compound, system, method, remark, result
hydroxylated monoclinic HfO2(-111) surface with 2.3 terminal and 2.3 bridging OH groups per nm², "reaction Ru(tmm)(CO)3 → Ru(tmm)(CO)2* + CO (Ru(tmm)(CO)3 = tricarbonyl(trimethylenemethane)ruthenium), slab cell with a surface area of 1.31 nm²", r2SCAN+rVV10, not checked against measurements, energy of the adsorbed products relative to the separated reactants 0.20 eV; E(separated products) − E(separated reactants) 0.45 eV; E_des of the gaseous product 0.25 eV
clean TiN(100), "reaction Co(CO)3(NO) → O* + C3CoNO3*, slab cell with a surface area of 1.16 nm²", r2SCAN+rVV10, this method missed its lab check on barriers; its electronic state is in doubt; other bonds change too; the adsorbed molecule has a nearly broken bond, ΔE‡ (from the adsorbed state) 0.71 eV